Calculated properties

r²SCAN+rVV10 gives a short-circuited thin-film capacitor of (001)-oriented P4mm BaTiO3 contacted by the SrO planes of two SrRuO3(001) electrodes (abrupt interfaces, cubic-phase perovskite SrRuO3 strained to match a single-domain, TiO2-terminated film of 13 cation planes) (remark: this method missed its lab check; includes any change in the interface's bonding) a change in the electron barrier on polarization switching (pointing away from the electrode minus toward it) of 0.54 eV, a change in the electron barrier on polarization switching (pointing away from the electrode minus toward it, scaled to a thick film) of 1.21 eV and an effective screening length of 0.156 Å. TASK on r²SCAN+rVV10 geometries predicts that t-KNbO3(001) (space group P4mm) between Ru-terminated RuAl(001) electrodes in short circuit (film: 17 cation layers, termination: NbO2, electrodes: RuAl (CsCl prototype) strained to the film, model: abrupt single-domain) (remark: the same calculation in r2SCAN+rVV10 missed its lab check; the electrode is strained by up to 5.8%; sensitive to the k-mesh; carriers spilled into the film in r2SCAN+rVV10, so barriers and fields reflect a pinned band edge, not the interface; includes any change in the interface's bonding) has a change in the electron barrier on polarization switching (pointing away from the electrode minus toward it) of 1.02 eV.